Calculated properties

r²SCAN+U predicts that the nickel oxide Ni9O10 (P-1, #2) has a mean electron effective mass of 2.90 m_e. r²SCAN+U+rVV10 gives MoF5 (Pbcm) a distance to the next valence band of its spin of 0.00 eV. r2SCAN meta-GGA predicts that NbRu4Ga3 intermetallic (Pmmm, #47) has a colour CIELAB (L*) of 77, a colour CIELAB (a*) of 0.00, a colour CIELAB (b*) of -2 and a colour CIELAB (C*) of 2. r2SCAN meta-GGA predicts that CdFO3Ta (P2_1/m, #11) has a nearest neighbours (Ta–O) of 1.78 Å, a nearest neighbours (Ta–F) of 2.09 Å and a nearest neighbours (Cd–O) of 2.12 Å.